Calculated properties

Task: estimate the HSE06 result for the Ge₆SiC (112̄0) surface [R3m] (7.6 Å film).
Answer: calculated smallest direct gap 0.699 eV

Task: estimate the r2SCAN+rVV10 result for an isolated sheet of WMoSSe₃ [P2/m] (1 layer).
Answer: calculated smallest direct gap 1.694 eV